Simulation summary

Fe on Ga's site next to a vacancy of N in wurtzite GaN (P63mc) (charge +3, spin 5/2, about C3v symmetry, nucleus: Ga with 4 N at 1.93 to 2.08 Å, 4.41 Å from the atom with the most spin) was studied in DFT-HSE06, where its nuclear quadrupole coupling constant (NQCC) of gallium-69 equals 30.7 MHz, its η equals 0.00, its ∫(ρ↑ − ρ↓) dV over the atom's Voronoi cell equals 0.018 electrons, its s-projected spin magnetization within the atom's PAW sphere equals 0.003 electrons, its integrated p spin density inside the atomic PAW sphere equals 0.014 electrons and its d-orbital spin population in the atom's PAW sphere equals 0.003 electrons.